orthorhombic SnNb2Zr2Ge in Cmcm, #63 | HLE17 | calculated band gap E_g 0.00 eV
LaZnGa in P4/nmm | HISS | V/N 24.0 A^3/atom
tetragonal Al2Zn2La in I4/mmm, #139 | LDA+SOC | calculated band gap E_g 0.00 eV
Zn2HfO4 in Imma | HSE06 | min. optical phonon freq. at Γ (imag. as negative) 48.94 cm-1
tetragonal NiRh5 in P4/mmm, #123, uniaxial strain ε = +1% along [001] | MACE-MPA-0 (machine-learned potential) | V/N 13.8 A^3/atom
tetragonal ZnLiCsTe2 in I-4m2, #119 | r2SCAN (remark: without LO-TO splitting) | highest-frequency Γ mode without LO–TO splitting 328 cm-1
SrGeNb2O8 in C2/m, -3% biaxial strain in the (001) plane, other dimensions held | PBEsol | E_strain 12.64 meV atom⁻¹ | mean in-plane stress σ_∥ (positive = tensile) -4.597 GPa
trigonal Bi2SrBa2 in P-3m1, #164 | revTPSS (remark: doubtful: it includes the strain energy of another functional's geometry) | ΔE_f -0.95 eV/atom
LuSc4 in I4/mmm | HSE06 | ΔE_f 0.08 eV/atom
orthorhombic Ca2BaS3 in Immm, #71 | TPSS | calculated smallest direct gap 2.520 eV
cubic Mg3PBr3 in Pm-3m, #221 | PET-OMAD-S (machine-learned potential) | speed of sound (longitudinal, polycrystalline) 5.207 km/s | speed of sound (shear waves, polycrystal) 3.135 km/s | Debye temperature from elastic constants 366.1 K
monoclinic CdNa2GeSeS3 in Cm, #8 | r2SCAN | hole effective mass m_h* harmonically averaged over directions 0.993 mₑ | Voigt–Reuss–Hill shear modulus 11.48 GPa | Young's modulus (Voigt–Reuss–Hill average) 30.70 GPa | max. Γ phonon freq. (computed cell) 384.6 cm-1 | mixing energy relative to Na2CdGeSe4 and Na2CdGeS4 in the I-42m structure 2.982 meV atom⁻¹ | ν (Hill average) 0.337
orthorhombic PtCoW in Imm2, #44, uniaxial strain ε = +2% along [010] | PET-OMat-S (machine-learned potential) | min. optical phonon freq. at Γ (imag. as negative) 109.2 cm-1
monoclinic AgS2 in Cc, #9 | PBEsol | ε_s 11.3
Y4Sn3Ge in Cm | PBEsol | calculated band gap E_g 0.00 eV
PbGeSi4 in P3m1 | LDA | V/N 22.7 A^3/atom
trigonal Si2GeSn in P3m1, #156, (10-10)-plane biaxial strain: -1% | PBEsol | cell length c 6.677 Å | mass density 4.358 g/cm3 | average nearest-neighbor distance 2.437 Å | shortest bond length from Ge to its first coordination sphere 2.386 Å | d_max from Ge to its first coordination shell 2.553 Å | lattice strain perpendicular to the (10-10) planes 0.712 %
CdPtSn2O6 in Cmmm, -1.5% uniaxial strain along [001] | TM | DOS within ~0.2 eV of E_F 0.076 states/eV per atom | E_strain 2.159 meV atom⁻¹ | tension-positive uniaxial stress -3.248 GPa
rhombohedral MoTa4 in R-3m, #166 | MACE-MPA-0 (machine-learned potential) | min. optical phonon freq. at Γ (imag. as negative) 117.5 cm-1
tetragonal Ga2AuPdCa in I-4m2, #119 | r2SCAN | ΔE_f -0.66 eV/atom
AgInSTe in Cc | DSH | calculated band gap E_g 1.46 eV
L12 Co3Ta in Pm-3m, #221, (001)-plane biaxial strain: +1.5% | HSE06 | DOS within ~0.2 eV of E_F 0.348 states/eV per atom | ⟨v_F⟩ 4.373 10⁵ m/s | E_strain 7.297 meV atom⁻¹ | mean in-plane stress σ_∥ (positive = tensile) 6.545 GPa
Mg2ScPd3 in P4/mmm, -1.5% uniaxial strain along [110] | PBEsol | DOS within ~0.2 eV of E_F 0.457 states/eV per atom | tension-positive uniaxial stress -2.173 GPa
tetragonal CdZnHf10 in I4/mmm, #139 | r²SCAN+SOC | DOS within ~0.4 eV of E_F 1.024 states/eV per atom
trigonal MnW2S4Se2 in P3m1, #156 | rVV10 (remark: not the ground state) | DOS within ~0.2 eV of E_F 0.240 states/eV per atom | spin polarization P close to the Fermi level 76.04 % | maximum atom-resolved spin moment 1.221 μ_B
CaBi in P63/mmc, -0.8% biaxial strain in the (0001) plane | r2SCAN | lattice strain perpendicular to the (0001) planes 0.205 %
monoclinic Hg3CdO4 in Pm, #6, (010)-plane biaxial strain: -1% | LDA | E_strain 1.530 meV atom⁻¹ | mean in-plane stress σ_∥ (positive = tensile) -1.718 GPa
VW2B2 in P4/mbm | PET-OMAD-S (machine-learned potential) | Voigt–Reuss–Hill shear modulus 189.2 GPa | Young's modulus (Voigt–Reuss–Hill average) 467.9 GPa | elastic stiffness coefficient c11 533.9 GPa | elastic stiffness coefficient c12 162.4 GPa | elastic stiffness coefficient c13 190.0 GPa | elastic stiffness coefficient c33 507.7 GPa
monoclinic Pt4Si3Ge in Pm, #6, uniaxial strain ε = -3% along [001] | TASK | DOS within ~0.2 eV of E_F 0.212 states/eV per atom
hexagonal In3Ni2Zr in P6/mmm, #191 | r²SCAN+rVV10 | DOS within ~0.2 eV of E_F 0.490 states/eV per atom
trigonal Mg2SrH6 in P-31m, #162, (11-20)-plane biaxial strain: -1.5% | HISS | calculated smallest direct gap 4.505 eV | E_strain 1.312 meV atom⁻¹ | mean in-plane stress σ_∥ (positive = tensile) -1.104 GPa
Rh2PtGa in P4/mmm, on the lattice of Rh2PtSn | r2SCAN | ρ_0λ within the basal plane 9.049 10⁻¹⁶ Ω m² | ρλ figure of merit for c-axis transport 7.535 10⁻¹⁶ Ω m²